{"compound": "Cu2Ga2Te3S(1 1 -1) surface", "space_group": "C2", "system": "top layer Cu, then Te, from the bulk band edges", "method": "HSE", "electron affinity [eV]": 3.81}
{"compound": "t-LaVO4(1 0 1) surface", "system": "top layer La, then 2 O, from the bulk band edges", "method": "HSE", "electron affinity [eV]": 1.65}
{"compound": "Lu6Ge4O17(1 0 -2) surface", "space_group": "P2/c", "system": "top layer O, then half a layer of O and Lu, from the bulk band edges", "method": "r²SCAN", "electron affinity [eV]": 2.81}
{"compound": "HgZnSe2", "space_group": "Pna21", "system": "(010) surface, ending in Se over HgZn, from the bulk band edges", "method": "HSE", "electron affinity [eV]": 4.85}
{"compound": "luzonite Ga3AlAs4", "space_group": "P-43m", "system": "(100) surface, ending in half a plane of Ga over 2 As, from the bulk band edges", "method": "r²SCAN", "electron affinity [eV]": 3.67}
{"compound": "MgHgSn2As4(0 0 1) surface", "space_group": "I-4", "system": "top layer half a layer of As, then MgSn, from the bulk band edges", "method": "r2SCAN+rVV10", "electron affinity [eV]": 5.01}
{"compound": "Si2BP(0 0 1) surface", "space_group": "I-42d", "system": "top layer BP, then 2 Si, from the bulk band edges", "method": "r²SCAN", "electron affinity [eV]": 4.69}
{"compound": "FeTi2O2(PO4)2(1 0 0) surface", "space_group": "P21/c", "system": "top layer half a layer of Fe, then O, from the bulk band edges", "method": "r2SCAN+U", "electron affinity [eV]": 4.56}
{"compound": "Fe(SeO3)F(0 1 0) surface", "space_group": "P21/c", "system": "top layer F (out of O2F), then half a layer of Fe, Se, O, O2F, 2 O (out of O2F) and O, from the bulk band edges", "method": "HSE", "electron affinity [eV]": 5.46}
{"compound": "monticellite (CaMgSiO4)", "space_group": "Pnma", "system": "(1 0 0) face, top layer Ca, then 2 O, from the bulk band edges", "method": "HSE", "electron affinity [eV]": -1.61}
{"compound": "Ba3Ga2ZrO8(01-12) surface", "space_group": "P-3m1", "system": "top layer O (out of BaO2), then BaO and Ga, from the bulk band edges", "method": "HSE", "electron affinity [eV]": 0.73}
{"compound": "SrTiSi2O7(0 1 0) surface", "space_group": "Cmcm", "system": "top layer Sr, then 4 O, from the bulk band edges", "method": "r²SCAN", "electron affinity [eV]": 1.79}
{"compound": "SrCa4O5(1 0 1) surface", "space_group": "C2/m", "system": "top layer SrCa4O5, then SrCa4O5, from the bulk band edges", "method": "r²SCAN", "electron affinity [eV]": 0.17}
{"compound": "ZnBeS2", "space_group": "Pna21", "system": "(110) surface, ending in ZnS over ZnS, from the bulk band edges", "method": "r²SCAN", "electron affinity [eV]": 2.33}
{"compound": "Co4B6O13(1 0 0) surface", "space_group": "I-43m", "system": "top layer half a layer of B, then 2 Co, from the bulk band edges", "method": "HSE", "electron affinity [eV]": 3.27}
{"compound": "CaAl2Se2S2", "space_group": "Cccm", "system": "(113) surface, ending in CaAl2 over S, from the bulk band edges", "method": "HSE", "electron affinity [eV]": 2.29}
{"compound": "ZnBeTe2(1 1 0) surface", "space_group": "Pmn21", "system": "top layer ZnBeTe2, then ZnBeTe2, from the bulk band edges", "method": "r2SCAN+rVV10", "electron affinity [eV]": 3.11}
{"compound": "Be4Te3Se", "space_group": "P-4m2", "system": "(001) surface, ending in half a plane of Be over Te, Be and Se, from the bulk band edges", "method": "HSE", "electron affinity [eV]": 2.81}
{"compound": "chalcopyrite CdGeAs2(0 0 1) surface", "system": "top layer half a layer of As, then CdGe, from the bulk band edges", "method": "r2SCAN+rVV10", "electron affinity [eV]": 4.90}
{"compound": "AgBS2(1 0 2) surface", "space_group": "I-42d", "system": "top layer S, then Ag2B2S2, from the bulk band edges", "method": "r²SCAN", "electron affinity [eV]": 3.45}
{"compound": "Lu2WO6(1 0 -1) surface", "space_group": "P2/c", "system": "top layer 2 O, then W, from the bulk band edges", "method": "r²SCAN", "electron affinity [eV]": 4.33}
{"compound": "α-BeBr2(1 1 0) surface", "system": "top layer Br, then Br and 2 Be, from the bulk band edges", "method": "HSE", "electron affinity [eV]": 1.26}
{"compound": "MnCN2(11-20) surface", "space_group": "R-3m", "system": "top layer MnCN2, then MnCN2, from the bulk band edges", "method": "HSE", "electron affinity [eV]": 1.81}
{"compound": "scheelite-type ZrGeO4(1 0 1) surface", "system": "top layer ZrO, then O, from the bulk band edges", "method": "HSE", "electron affinity [eV]": 1.77}
{"compound": "Ba2LaNbO6(1 1 -1) surface", "space_group": "C2/m", "system": "top layer O, then LaNbO2, from the bulk band edges", "method": "HSE", "electron affinity [eV]": 1.31}
{"compound": "Zr2Ni2InSb(0 0 1) surface", "space_group": "I-42d", "system": "top layer 2 Ni, then Zr2InSb, from the bulk band edges", "method": "HSE", "electron affinity [eV]": 3.79}
{"compound": "CsLiCdP2O7(2 1 0) surface", "space_group": "Pmc21", "system": "top layer half a layer of O, then half a layer of Cs2Li4O4, half a layer of O and O, from the bulk band edges", "method": "HSE", "electron affinity [eV]": 2.11}
{"compound": "LiBS2O8(0 1 0) surface", "space_group": "Pc", "system": "top layer half a layer of O, then O, O, LiO, S, S, B, O, O, O, O, O, O, O, O, B, S, S, LiO, O, O, 2 O and O, from the bulk band edges", "method": "r²SCAN", "electron affinity [eV]": 2.33}
{"compound": "SrCoRuO6(10-11) surface", "space_group": "P312", "system": "top layer half a layer of O, then 2 O and Ru, from the bulk band edges", "method": "HSE", "electron affinity [eV]": 6.10}
{"compound": "AlCr5Se8(1 0 0) surface", "space_group": "F-43m", "system": "top layer half a layer of Cr, then 2 Se, from the bulk band edges", "method": "r²SCAN", "electron affinity [eV]": 4.52}
{"compound": "SrCaZnSbAs(1 3 0) surface", "space_group": "Cmc21", "system": "top layer Ca, then Zn, from the bulk band edges", "method": "r2SCAN+rVV10", "electron affinity [eV]": 2.48}
{"compound": "CaP4O11", "space_group": "P21/c", "system": "(10-1) surface, ending in half a plane of O over half a plane of O and PO, from the bulk band edges", "method": "HSE", "electron affinity [eV]": 2.40}